We ran rev-vdW-DF2 on C<sub>2</sub>H<sub>6</sub>* dissociation to 2 CH<sub>3</sub>* on the Si termination of Mo<sub>5</sub>Si<sub>3</sub>(110) and found that its breaking C–C bond length in the transition state is 2.26 Å, its magnitude of the imaginary frequency at the transition state in the rigid-slab approximation is 744 cm-1, its Q<sub>ads</sub>^TS (Bader, net) is -0.19 e and its ZPVE correction to the forward barrier height is -0.13 eV.